When the (001) surface of orthorhombic NbTaN2 in Pmm2 is calculated with DFT (r2SCAN), the surface energy γ is 2.78 J m-2. When orthorhombic IrAgO3 in Pmma is calculated with r²SCANh, the ρ is 9.42 g/cc and the E_compound − E_competing phases is 53 meV atom⁻¹. When Cs2PbC14Bi6 in Pm is calculated with r²SCAN+rVV10, the formation energy from the elements is -0.06 eV atom⁻¹. When orthorhombic CdCa3O4 in Cmmm is calculated with HSE06 with spin-orbit coupling where it matters, over all directions, the conduction-band effective mass is 0.37 m0.